Calculated properties

We ran DFT-r2SCAN on KBaMgF5 (P4/nmm, No. 129) and found that its weighted surface energy of the Wulff shape is 0.38 J m-2, its area fraction of the dominant facet family in the Wulff shape is 49 %, its Wulff shape flatness is 2.17, its particle elongation (Gibbs–Wulff construction) is 1, its sphericity of the Wulff shape is 0.80 and its E_f of a 5 nm nanoparticle is -3.723 eV atom⁻¹.
When β-Li3PO4 (Pmn21) is calculated with r²SCAN+rVV10, the weighted surface energy of the Wulff shape is 0.80 J m-2, the area fraction of the dominant facet family in the Wulff shape is 50 %, the Wulff shape flatness is 1.16, the particle elongation (Gibbs–Wulff construction) is 1.44, the sphericity of the Wulff shape is 0.85 and the E_f of a 5 nm nanoparticle is -2.552 eV atom⁻¹.
We ran DFT-r2SCAN on Eu2BeSiF2 (R3m, No. 160) and found that its weighted surface energy of the Wulff shape is 0.65 J m-2, its area fraction of the dominant facet family in the Wulff shape is 47 %, its Wulff shape flatness is 1.92, its particle elongation (Gibbs–Wulff construction) is 1, its sphericity of the Wulff shape is 0.83 and its E_f of a 5 nm nanoparticle is -2.109 eV atom⁻¹.
We ran DFT-r2SCAN on LaTi3SnBi3 (Fmmm, No. 69) and found that its weighted surface energy of the Wulff shape is 0.65 J m-2, its area fraction of the dominant facet family in the Wulff shape is 55 %, its Wulff shape flatness is 2.52, its particle elongation (Gibbs–Wulff construction) is 1.03, its sphericity of the Wulff shape is 0.79 and its E_f of a 5 nm nanoparticle is -0.406 eV atom⁻¹.
We ran DFT-r2SCAN on SrLa2S3F2 (P4/nmm, No. 129) and found that its weighted surface energy of the Wulff shape is 0.55 J m-2, its area fraction of the dominant facet family in the Wulff shape is 56 %, its Wulff shape flatness is 1.52, its particle elongation (Gibbs–Wulff construction) is 1, its sphericity of the Wulff shape is 0.85 and its E_f of a 5 nm nanoparticle is -3.061 eV atom⁻¹.
When SrY4Si4 (Pmmn) is calculated with DFT-r2SCAN, the weighted surface energy of the Wulff shape is 0.59 J m-2, the area fraction of the dominant facet family in the Wulff shape is 58 %, the Wulff shape flatness is 2.59, the particle elongation (Gibbs–Wulff construction) is 1.3, the sphericity of the Wulff shape is 0.74 and the E_f of a 5 nm nanoparticle is -0.606 eV atom⁻¹.
We ran DFT-r2SCAN on Y3CNF2 (P21/m, No. 11) and found that its weighted surface energy of the Wulff shape is 0.56 J m-2, its area fraction of the dominant facet family in the Wulff shape is 61 %, its Wulff shape flatness is 3.53, its particle elongation (Gibbs–Wulff construction) is 1.01, its sphericity of the Wulff shape is 0.66 and its E_f of a 5 nm nanoparticle is -2.371 eV atom⁻¹.
When Ta8Nb2Hg4C5 (P-3m1, No. 164) (face: (0 1 6)) is calculated with DFT-r2SCAN, the weighted surface energy of the Wulff shape is 0.64 J m-2, the area fraction of the dominant facet family in the Wulff shape is 78 %, the Wulff shape flatness is 7.28, the particle elongation (Gibbs–Wulff construction) is 1, the sphericity of the Wulff shape is 0.50 and the E_f of a 5 nm nanoparticle is -0.359 eV atom⁻¹.
We ran DFT-r2SCAN on InGaF6 (R-3, No. 148) and found that its weighted surface energy of the Wulff shape is 0.83 J m-2, its area fraction of the dominant facet family in the Wulff shape is 28 %, its Wulff shape flatness is 1, its particle elongation (Gibbs–Wulff construction) is 1.02, its sphericity of the Wulff shape is 0.95 and its E_f of a 5 nm nanoparticle is -2.775 eV atom⁻¹.
When BaSr2TiO5 (P4/mmm) is calculated with DFT-r2SCAN, the weighted surface energy of the Wulff shape is 0.65 J m-2, the area fraction of the dominant facet family in the Wulff shape is 53 %, the Wulff shape flatness is 1.54, the particle elongation (Gibbs–Wulff construction) is 1, the sphericity of the Wulff shape is 0.80 and the E_f of a 5 nm nanoparticle is -3.108 eV atom⁻¹.
We ran DFT-r2SCAN on CaZnOS (P63mc, No. 186) and found that its weighted surface energy of the Wulff shape is 0.82 J m-2, its area fraction of the dominant facet family in the Wulff shape is 54 %, its Wulff shape flatness is 1, its particle elongation (Gibbs–Wulff construction) is 2.56 and its E_f of a 5 nm nanoparticle is -1.967 eV atom⁻¹.
We ran DFT-r2SCAN on AcS (Fm-3m, No. 225) and found that its weighted surface energy of the Wulff shape is 0.63 J m-2, its area fraction of the dominant facet family in the Wulff shape is 98 %, its Wulff shape flatness is 1, its particle elongation (Gibbs–Wulff construction) is 1 and its E_f of a 5 nm nanoparticle is -2.133 eV atom⁻¹.
We ran r²SCAN+rVV10 on BaLuSb (I4/mmm, No. 139) (face: (0 0 1)) and found that its weighted surface energy of the Wulff shape is 0.58 J m-2, its area fraction of the dominant facet family in the Wulff shape is 45 %, its Wulff shape flatness is 1.95, its particle elongation (Gibbs–Wulff construction) is 1, its E_f of a 5 nm nanoparticle is -0.784 eV atom⁻¹ and its A({001})/A_total from the Wulff construction is 45 %.
We ran DFT-r2SCAN on KNbO2 (P63/mmc, No. 194) and found that its weighted surface energy of the Wulff shape is 0.82 J m-2, its area fraction of the dominant facet family in the Wulff shape is 48 %, its Wulff shape flatness is 1.96, its particle elongation (Gibbs–Wulff construction) is 1 and its E_f of a 5 nm nanoparticle is -2.232 eV atom⁻¹.
When W7Mo2Ge (P4/nmm, No. 129) is calculated with DFT-r2SCAN, the weighted surface energy of the Wulff shape is 2.12 J m-2, the area fraction of the dominant facet family in the Wulff shape is 55 %, the Wulff shape flatness is 2.53, the particle elongation (Gibbs–Wulff construction) is 1, the sphericity of the Wulff shape is 0.77 and the E_f of a 5 nm nanoparticle is 0.311 eV atom⁻¹.
When ScSF (P4/nmm, No. 129) is calculated with DFT-r2SCAN, the weighted surface energy of the Wulff shape is 0.50 J m-2, the area fraction of the dominant facet family in the Wulff shape is 57 %, the Wulff shape flatness is 1.35, the particle elongation (Gibbs–Wulff construction) is 1, the sphericity of the Wulff shape is 0.89 and the E_f of a 5 nm nanoparticle is -2.949 eV atom⁻¹.
We ran DFT-r2SCAN on monoclinic EuO(OH) and found that its weighted surface energy of the Wulff shape is 0.58 J m-2, its area fraction of the dominant facet family in the Wulff shape is 33 %, its Wulff shape flatness is 1.59, its particle elongation (Gibbs–Wulff construction) is 1.19, its sphericity of the Wulff shape is 0.85 and its E_f of a 5 nm nanoparticle is -2.341 eV atom⁻¹.
We ran DFT-PBEsol on AcCuSi (P63/mmc) (face: (0 0 1)) and found that its weighted surface energy of the Wulff shape is 1.07 J m-2, its Wulff shape flatness is 1.07, its particle elongation (Gibbs–Wulff construction) is 1, its sphericity of the Wulff shape is 0.91, its E_f of a 5 nm nanoparticle is -0.343 eV atom⁻¹ and its A({001})/A_total from the Wulff construction is 2 %.
When Tb2TiN2S2 (Cmce, No. 64) is calculated with DFT-r2SCAN, the weighted surface energy of the Wulff shape is 0.59 J m-2, the area fraction of the dominant facet family in the Wulff shape is 60 %, the Wulff shape flatness is 2.99, the particle elongation (Gibbs–Wulff construction) is 1, the sphericity of the Wulff shape is 0.71 and the E_f of a 5 nm nanoparticle is -1.996 eV atom⁻¹.
When Ra2BaTiO5 (P4/mmm, No. 123) is calculated with DFT-r2SCAN, the weighted surface energy of the Wulff shape is 0.53 J m-2, the area fraction of the dominant facet family in the Wulff shape is 48 %, the Wulff shape flatness is 1.8, the particle elongation (Gibbs–Wulff construction) is 1, the sphericity of the Wulff shape is 0.82 and the E_f of a 5 nm nanoparticle is -2.963 eV atom⁻¹.
When PrYCo2I (P-6m2) is calculated with DFT-PBEsol, the weighted surface energy of the Wulff shape is 0.77 J m-2, the area fraction of the dominant facet family in the Wulff shape is 55 %, the Wulff shape flatness is 2.67, the particle elongation (Gibbs–Wulff construction) is 1, the sphericity of the Wulff shape is 0.79 and the E_f of a 5 nm nanoparticle is -0.429 eV atom⁻¹.
We ran DFT-r2SCAN on LiMgAlF6 (P312, No. 149) and found that its weighted surface energy of the Wulff shape is 0.55 J m-2, its area fraction of the dominant facet family in the Wulff shape is 41 %, its Wulff shape flatness is 2.5, its particle elongation (Gibbs–Wulff construction) is 1, its sphericity of the Wulff shape is 0.82 and its E_f of a 5 nm nanoparticle is -3.641 eV atom⁻¹.
When TmAl3S6 (I422, No. 97) is calculated with DFT-r2SCAN, the weighted surface energy of the Wulff shape is 0.33 J m-2, the area fraction of the dominant facet family in the Wulff shape is 72 %, the Wulff shape flatness is 1, the particle elongation (Gibbs–Wulff construction) is 2.46, the sphericity of the Wulff shape is 0.80 and the E_f of a 5 nm nanoparticle is -1.393 eV atom⁻¹.
When CuNbF6 (P312, No. 149) is calculated with DFT-r2SCAN, the weighted surface energy of the Wulff shape is 0.20 J m-2, the area fraction of the dominant facet family in the Wulff shape is 34 %, the Wulff shape flatness is 1, the particle elongation (Gibbs–Wulff construction) is 1.09, the sphericity of the Wulff shape is 0.95 and the E_f of a 5 nm nanoparticle is -2.796 eV atom⁻¹.